DFT results

1. diffusion of the Ni vacancy along the (111) twin boundary in MnP-type NiSi: PBEsol (remark: not checked against measurements) segregation energy relative to the same defect in bulk NiSi (negative = favourable) -0.36 eV